crystal	space group	expt.	method	result
trigonal NbSiC2	P3m1, trigonal	-	PET-MAD-S 1.6 (machine-learned potential)	isotropic shear modulus μ (Hill approximation) 102.7 GPa; Hill Young's modulus EH 262.7 GPa; elastic constant C11 348.8 GPa; elastic constant C12 89.21 GPa; elastic constant C13 126.9 GPa; elastic constant C33 409.5 GPa
orthorhombic Au2SnTe3	Imm2, orthorhombic	-	PET-MAD-S 1.6 (machine-learned potential)	isotropic shear modulus μ (Hill approximation) 11.80 GPa; Hill Young's modulus EH 32.79 GPa
Ge-I	-	shear modulus = 54.8 GPa, Young's modulus = 128 GPa, C11 = 129 GPa (diamond), C12 = 48.3 GPa (single crystal, 298 K, adiabatic), C44 = 67.3 GPa (diamond structure, elastic wave velocity)	Tersoff (force field)	isotropic shear modulus μ (Hill approximation) 58.05 GPa; Hill Young's modulus EH 138.7 GPa; elastic constant C11 138.5 GPa; elastic constant C12 44.43 GPa; elastic constant C44 66.83 GPa
cubic ordered LuAs0.75P0.25	Pm-3m, cubic	-	PET-MAD-S 1.6 (machine-learned potential)	isotropic shear modulus μ (Hill approximation) 70.07 GPa; Hill Young's modulus EH 166.7 GPa; elastic constant C11 211.3 GPa; elastic constant C12 28.47 GPa; elastic constant C44 58.60 GPa; Voigt-Reuss-Hill Poisson ratio ν_VRH 0.189